isolated slab with 8 metal-atom layers built from bulk non-polar Pbcn Hf0.5Zr0.5O2 in the (101) orientation, indices in the a, b, c = 4.9, 5.7, 5.2 Å setting, Hf/Zr alternating plane by plane, after adsorption of 2 H2O per side per 41 Å² cell | r2SCAN+rVV10 (remark: this method missed its lab check; the bare film is only metastable; it may have no barrier to the lower form; only metastable) | energy change from the bare film (per H2O taken up, negative if favorable): -1.772 eV
free-standing HfO2 slab (parent phase: polar orthorhombic Pca21, orientation: (011), cation layers: 4), P ∥ c, OH⁻(ads) on the P+ face and H⁺(ads) on the P− face, 1 of each per 37 Å² cell | one-shot HSE06 on r2SCAN+rVV10 orbitals and geometries (remark: not checked against measurements; the bare film is only metastable) | energy change from the bare film (per pair of charges put on the faces, taking up H2O, negative if favorable): -3.217 eV
a free-standing (010) film of 6 cation layers cut from antipolar orthorhombic (Pbca) ZrO2, indexed on a 10.1 × 5.3 × 5.1 Å cell, with 5 H2O taken up on each face per 51 Å² cell | LDA on r2SCAN+rVV10 geometries (remark: the same calculation in r2SCAN+rVV10 missed its lab check; the bare film is only metastable) | energy change from the bare film (per H2O taken up, negative if favorable): -1.600 eV